First-principles data

compound  theory  remark  result
crystalline Ir/a-HfO<sub>2</sub> interface, with 2 interfacial O atoms per nm²  r²SCAN with HSE06 band edges  a learned potential made the glass; doubtful  hole injection barrier 2.512 eV
crystalline Ni<sub>3</sub>Ta/a-ZrO<sub>2</sub> interface, with 7 interfacial O atoms per nm²  r²SCAN with HSE06 band edges  a learned potential made the glass; doubtful  hole injection barrier 3.498 eV
1L-PbI<sub>2</sub> on a Bi(0001) electrode  r²SCAN+rVV10 with HSE06 band edges  this method failed a lab check: a barrier's change between two contacts, against spectra  hole injection barrier 2.668 eV
4H-SiC channel with an a-Zr<sub>0.6</sub>Hf<sub>0.4</sub>O<sub>2</sub> dielectric  r²SCAN with hybrid band edges  a learned potential made the glass  valence band discontinuity (barrier for holes) 1.986 eV
largely disordered CaMo/a-ZrO<sub>2</sub> interface, with 2 interfacial O atoms per nm²  r²SCAN with HSE06 band edges  a learned potential made the glass; doubtful  hole injection barrier 4.392 eV
Ti<sub>3</sub>Ni/a-Al<sub>2</sub>O<sub>3</sub> interface  r²SCAN with HSE06 band edges  a learned potential made the glass; doubtful  hole injection barrier 4.718 eV
largely disordered Hf<sub>3</sub>Ir/a-HfSiO<sub>4</sub> interface, with 7 interfacial O atoms per nm²  r²SCAN with HSE06 band edges  a learned potential made the glass; doubtful  hole injection barrier 5.105 eV
largely disordered IrTi/a-HfO<sub>2</sub> interface, with 7 interfacial O atoms per nm²  r²SCAN with HSE06 band edges  a learned potential made the glass; doubtful  hole injection barrier 3.398 eV
cubic Bi<sub>12</sub>SiO<sub>20</sub>(100) with a rhombohedral PdCoO<sub>2</sub>(01-15) overlayer  r²SCAN+rVV10 with HSE06 band edges  this method failed a lab check: a barrier's change between two metals on one substrate  hole injection barrier 2.18 eV
LaTi/a-HfSiO<sub>4</sub> interface  r²SCAN with HSE06 band edges  a learned potential made the glass; doubtful  hole injection barrier 5.125 eV
crystalline HfNbN<sub>2</sub>/a-HfO<sub>2</sub> interface, with 4.5 interfacial O atoms per nm²  r²SCAN with HSE06 band edges  a learned potential made the glass; doubtful  hole injection barrier 3.445 eV
largely disordered Mg<sub>3</sub>Ba/a-HfO<sub>2</sub> interface, with 4.5 interfacial O atoms per nm²  r²SCAN with HSE06 band edges  a learned potential made the glass; doubtful  hole injection barrier 4.719 eV
Zr<sub>3</sub>Hf/a-Al<sub>2</sub>O<sub>3</sub> interface  r²SCAN with HSE06 band edges  a learned potential made the glass; doubtful  hole injection barrier 4.641 eV
largely disordered Re<sub>3</sub>Y/a-HfO<sub>2</sub> interface, with 2 interfacial O atoms per nm²  r²SCAN with HSE06 band edges  a learned potential made the glass; doubtful  hole injection barrier 4.377 eV
crystalline VAlN<sub>2</sub>/a-Al<sub>2</sub>O<sub>3</sub> interface, with 2 interfacial O atoms per nm²  r²SCAN with HSE06 band edges  a learned potential made the glass; doubtful  hole injection barrier 3.838 eV
CrMn/a-HfO<sub>2</sub> interface  r²SCAN with HSE06 band edges  a learned potential made the glass; doubtful  hole injection barrier 3.876 eV